Calculated properties

With a mean-field microkinetic model on RPBE//rev-vdW-DF2 (worse than guessing on published processes), we obtain for the HfN film grown by thermal ALD from successive HfCl4, NH3 and H2 exposures, in that order, on Hf/N-terminated HfN(100) (doses: 10 Pa for 2 s then 100 Pa for 10 s then 100 Pa for 10 s, with 5 s purges) (remark: this model missed its lab check; the model lacks some of a nitride's states, so a lack of growth may be false; no growth of HfN; that may be false, as this functional puts deposition too far uphill) a net number of Hf atoms deposited per unit area per cycle at 400 °C of 0.0070 atoms/nm² and a net number of N atoms deposited per unit area per cycle at 400 °C of 0.0087 atoms/nm².
With a mean-field microkinetic model on r2SCAN+rVV10//rev-vdW-DF2 (worse than guessing on published processes), we obtain for thermal ALD of HfSi on Si-terminated HfSi(210) (axes b < c < a) from HfBr4, then SiHCl3, then H2 (doses: 10 Pa for 2 s then 100 Pa for 10 s then 100 Pa for 10 s, with 5 s purges) (remark: this model missed its lab check; some by-products' volatility is assumed; no growth of HfSi; that may be false, as this functional puts deposition too far uphill; not yet steady) a net number of Hf atoms deposited per unit area per cycle at 200 °C of 0.00 atoms/nm² and a net number of Si atoms deposited per unit area per cycle at 200 °C of 0.00 atoms/nm².